First-principles data

[HSE06] Ta2Pd2GaAl (No. 115): calculated band gap = 0.7 eV
[r2SCAN+rVV10] KNaMg2H3F3 (R-3m): calculated band gap = 5.2 eV